DFT results

Within r2SCAN+D3(BJ), an isolated sheet of GaSF in Pnnm (1 monolayer) is found to have an orientationally averaged effective hole mass (harmonic average) of 0.577 m₀.
Sr2Pd2In3 in C2/m was studied in PET-MAD-S 1.6 (machine-learned potential) (remark: without LO-TO splitting), where its highest optical phonon frequency at Γ equals 164 cm^-1.
An isolated sheet of CaC<sub>12</sub> in P6/mmm (3L) was studied in rev-vdW-DF2, where its DOS within ~0.2 eV of E<sub>F</sub> equals 0.192 states/eV per atom.
Within EAM (force field), a (110)-oriented surface of TiW<sub>3</sub> in Fm-3m (slab thickness = 8.9 Å) is found to have a surface energy γ of 2.2 J/m2.
As<sub>4</sub>SeS<sub>3</sub>Br<sub>4</sub> in Cm was studied in r2SCAN+D3(BJ), where its E<sub>f</sub> equals -0.4 eV/atom.
Ca<sub>2</sub>AsH in P4/nmm was studied in SCAN+rVV10, where its calculated E<sub>g</sub>^dir equals 1.836 eV.
The (10-10) surface of Sr2Ni3 in P-3m1 (10.5 Å film) was studied in WC (remark: doubtful: the cells may be in different spin or electronic states, so their differences needn't come from the stated change), where its surface energy γ equals 1.6 J/m2.
Within HSE06, a (10-11)-oriented surface of CaTiO<sub>3</sub> in R-3 (slab thickness = 17.4 Å) is found to have an ionisation energy of 5.9 eV.
Within PBEsol, Cd2Al3InO8 in R-3m is found to have a polycrystalline P-wave velocity of 6.651 km/s, a S-wave velocity of the polycrystalline material of 3.384 km/s and a Debye temperature Θ<sub>D</sub> from the average sound velocity of 504.1 K.
Within optPBE-vdW, the (010) surface of Hf2NbVN4 in Cm (4.7 Å film) is found to have a DOS within ~0.2 eV of E<sub>F</sub> of 0.579 states/eV per atom.
A (10-10)-oriented surface of SrLa<sub>2</sub>Cu<sub>6</sub> in P6/mmm (slab thickness = 19.1 Å) was studied in AM05 (remark: doubtful: it includes the strain energy of another functional's geometry), where its surface energy γ equals 1.4 J/m2.
Within r2SCAN, Hf replacing Ca in Ca<sub>2</sub>MgCu<sub>3</sub>Sn<sub>4</sub> in C222 (1 in every 6 substituted) is found to have a cell parameter a of 6.079 angstrom, a cell parameter along the b axis of 6.065 angstrom, a lattice constant c of 11.73 angstrom, an average nearest-neighbor distance at the 16-coordinate dopant site of 3.429 angstrom and a lattice volume change on a per-atom basis of -2.307 %.